Calculated properties

Ge3Mo2Si3W in Cm, vanadium substituting for molybdenum (next to 6 Ge and 4 Si), 1 of 6 replaced by SevenNet-0 (machine-learned potential) → substitution energy 0.48 eV
ordered Hf0.2Ti0.8C in R-3m, zirconium substituting for hafnium (ZrHf), 1 of 4 replaced by PBEsol → substitution energy 0.26 eV
CaRuO4 in I41/amd, La substituting for Ca, 1 in 6 by PBEsol → substitution energy -1.56 eV
Pb6STe5 in P-3m1, Sb substituting for Pb (site 2 of 3), 1 in 24 by AM05 (remark: doubtful: it includes the strain energy of another functional's geometry) → substitution energy 1.09 eV
MgS4Se2Zn5 in Cm, copper substituting for zinc (CuZn) (site 4 of 5), 1 of 10 replaced by MACE-MPA-0 (machine-learned potential) → substitution energy 1.35 eV
Ba3Cs2Cu2S10Sb2 in P-1, phosphorus substituting for sulfur (PS) (site 1 of 5), 1 of 20 replaced by r²SCAN → substitution energy 1.74 eV
ordered GaSe0.5S0.5 in R3m, antimony substituting for sulfur (SbS), 1 of 7 replaced by LDA (remark: doubtful: it includes the strain energy of another functional's geometry) → substitution energy 1.96 eV
RhTa2V in P4_2/mmc, scandium substituting for tantalum (Sc_Ta), 1 of 16 replaced by SG4 (remark: doubtful: it includes the strain energy of another functional's geometry) → substitution energy 0.38 eV
CaY2Au2CuIn3 in Cm, Pd substituting for Au, 1 in 6 by LDA (remark: doubtful: it includes the strain energy of another functional's geometry) → substitution energy 0.02 eV
PdZn7 in Fm-3m, Al substituting for Zn (next to 12 Zn), 1 in 28 by AM05 (remark: doubtful: it includes the strain energy of another functional's geometry) → substitution energy 0.18 eV
Al5PdZr in P4/mmm, platinum substituting for palladium (PtPd), 1 of 4 replaced by optB88-vdW (remark: doubtful: it includes the strain energy of another functional's geometry) → substitution energy -0.66 eV
Pb2SrTe3 in C2/m, bismuth substituting for lead (BiPb), 1 of 10 replaced by SevenNet-0 (machine-learned potential) → substitution energy 0.55 eV
Pt2ScZn3 in P6/mmm, hafnium substituting for scandium (HfSc), 1 of 6 replaced by HSE06 (remark: doubtful: it includes the strain energy of another functional's geometry) → substitution energy 0.45 eV
Ge2Sn in I4_1/amd, arsenic substituting for tin (AsSn), 1 of 10 replaced by PBEsol → substitution energy 0.27 eV
keatite (silica), palladium substituting for silicon (PdSi) (site 1 of 2), 1 of 12 replaced by LDA (remark: doubtful: it includes the strain energy of another functional's geometry) → substitution energy 10.67 eV
L10 NiFe in P4/mmm, In substituting for Fe, 1 in 16 by r2SCAN+rVV10 (remark: doubtful: it includes the strain energy of another functional's geometry) → substitution energy 0.73 eV